ordered Sn$_{0.5}$Si$_{0.5}$O$_2$ (P2$_1$, No. 4)
functional: DFT (PBEsol)
hole effective mass (harmonic mean over directions): 4.610 mₑ

CsInO$_2$ (P6$_3$/mmc, No. 194), at 4 GPa
functional: DFT (PBE)
hole effective mass (harmonic mean over directions): 0.867 mₑ

In$_6$TeSe$_2$S$_3$ (Cm, No. 8), -3.6% [100] uniaxial strain, lateral dimensions fixed
functional: PBE+D3(BJ)
hole effective mass (harmonic mean over directions): 0.204 mₑ
strain energy per atom: 7.963 meV per atom
uniaxial stress σ (positive in tension): -2.519 GPa

HfSiC$_2$ (R3m, No. 160)
functional: mBJ
remark: doubtful
hole effective mass (harmonic mean over directions): 1.285 mₑ

InGaAlAs$_3$ (Cm, No. 8), +0.5% uniaxial deformation along [001]
functional: PBEsol+D3
hole effective mass (harmonic mean over directions): 0.108 mₑ

ordered InCl$_{0.5}$Br$_{0.5}$ (Amm2, No. 38)
functional: DFT (PBE)
hole effective mass (harmonic mean over directions): 0.396 mₑ

ordered Ge$_{1.5}$Si$_{1.5}$N$_4$ (P$\bar{6}$, No. 174), -1.6% isotropic strain within the (0001) plane
functional: DFT (PBEsol)
remark: doubtful
hole effective mass (harmonic mean over directions): 1.345 mₑ

rocksalt NaBr, at 3 GPa
functional: RPBE
hole effective mass (harmonic mean over directions): 1.041 mₑ

BiSbSeTe$_2$ (C2/m, No. 12)
functional: r2SCAN+D3(BJ)
hole effective mass (harmonic mean over directions): 0.128 mₑ

CuAlCl4 (P2/m)
functional: optB88-vdW
remark: doubtful
hole effective mass (harmonic mean over directions): 4.787 mₑ

BaCaTi2O6 (P4mm), -1.5% biaxial strain in the (001) plane
functional: MS2
hole effective mass (harmonic mean over directions): 1.528 mₑ

MgHg$_3$Zn$_4$S$_8$ (Pm, No. 6), +2.25% [100] uniaxial strain, lateral dimensions fixed
functional: DFT (PBEsol)
hole effective mass (harmonic mean over directions): 0.306 mₑ
strain energy per atom: 3.058 meV per atom
uniaxial stress σ (positive in tension): 2.127 GPa

TiO$_2$ (P3$_2$21, No. 154), -1.6% uniaxial deformation along [1$\bar{1}$00]
functional: DFT (PBEsol)
remark: doubtful
hole effective mass (harmonic mean over directions): 1.674 mₑ
observed: unstrained TiO2 (anatase, I41/amd): hole mass 0.8 m_e (298 K)

Ge2SiN4 (Cc), -1.5% biaxial strain in the (010) plane
functional: optB86b-vdW
remark: doubtful
hole effective mass (harmonic mean over directions): 1.259 mₑ

H$_2$Cd$_2$SiO$_5$ (Imm2, No. 44), in the unit cell of H$_2$Zn$_2$SiO$_5$
functional: DFT (r2SCAN)
hole effective mass (harmonic mean over directions): 2.123 mₑ

Ga$_2$InB$_3$N$_6$ (P3m1, No. 156)
functional: DFT (PBE)
hole effective mass (harmonic mean over directions): 0.983 mₑ

Ti$_2$Ni$_2$AlSb (R3m, No. 160), -0.8% isotropic strain within the (0001) plane
functional: DFT (PBEsol)
hole effective mass (harmonic mean over directions): 0.752 mₑ
strain energy per atom: 1.943 meV per atom
⟨σ$_∥$⟩ (tension positive): -2.253 GPa

Cd$_3$MnTe$_4$ (Pmm2, No. 25), +4.5% isotropic strain within the (001) plane
functional: r2SCAN+rVV10
hole effective mass (harmonic mean over directions): 0.290 mₑ
largest on-site spin moment: 4.427 μ_B

tetragonal Ruddlesden-Popper Sr$_3$Hf$_2$O$_7$ (I4/mmm, No. 139)
functional: DFT (PBEsol)
hole effective mass (harmonic mean over directions): 1.341 mₑ

MgZn$_2$O$_3$ (Cmc2$_1$, No. 36)
functional: DFT-LDA
hole effective mass (harmonic mean over directions): 0.766 mₑ

Mn$_2$SnMoO$_7$ (Cm, No. 8)
functional: DFT (PBE)
remark: doubtful
hole effective mass (harmonic mean over directions): 1.601 mₑ

CuInCl$_4$ (R$\bar{3}$m, No. 166)
functional: DFT (PBEsol)
remark: doubtful
hole effective mass (harmonic mean over directions): 3.055 mₑ

defect chalcopyrite CdAl2S4 (I-4)
functional: PBEsol+D3
remark: doubtful
hole effective mass (harmonic mean over directions): 1.481 mₑ

Pb$_2$SnTiO$_6$ (P4mm, No. 99)
functional: DFT (PBEsol)
hole effective mass (harmonic mean over directions): 0.577 mₑ
arithmetic mean of the Voigt and Reuss shear moduli: 53.13 GPa
aggregate Young's modulus Y (VRH): 139.0 GPa
ΔE (vs. P21/c phase): -9.13 meV per atom

PbCd$_2$S$_3$ (Cc, No. 9), -3.6% uniaxial deformation along [010]
functional: RPBE
hole effective mass (harmonic mean over directions): 1.106 mₑ

W$_3$MoS$_5$Se$_3$ (Pm, No. 6), at 4 GPa
functional: GFN1-xTB (tight binding)
hole effective mass (harmonic mean over directions): 0.566 mₑ

Al8P7As (R3m)
functional: DFT-LDA
hole effective mass (harmonic mean over directions): 0.450 mₑ

PtPdSe2S2 (P21/c), +1.6% biaxial strain in the (001) plane, other dimensions held
functional: DFT-LDA
hole effective mass (harmonic mean over directions): 0.713 mₑ

Ba$_2$SiN$_2$Cl$_2$ (C2/m, No. 12)
functional: DFT-LDA
remark: doubtful
hole effective mass (harmonic mean over directions): 1.642 mₑ

ordered Ge$_{0.125}$Si$_{0.875}$ (I$\bar{4}$2m, No. 121), in the unit cell of SnSi$_7$
functional: GFN1-xTB (tight binding)
hole effective mass (harmonic mean over directions): 0.285 mₑ
arithmetic mean of the Voigt and Reuss shear moduli: 43.85 GPa
aggregate Young's modulus Y (VRH): 107.5 GPa
c$_{11}$: 109.5 GPa
c$_{12}$: 42.85 GPa

GaAlPSb (Pmm2, No. 25)
functional: revPBE
hole effective mass (harmonic mean over directions): 0.173 mₑ

YCuSe$_2$ (P2$_1$/c, No. 14), +3% isotropic strain within the (100) plane
functional: DFT-LDA
hole effective mass (harmonic mean over directions): 0.265 mₑ